HSE06 at r²SCAN's lattice run on θ-Al2O3, defect pair of a vacancy on the Al sublattice and substitutional N on the O site (VAl–NO), Cs-symmetric center with net charge 0 at a 3-coordinated oxygen position finished: N–O bond length at the defect = 1.264 Å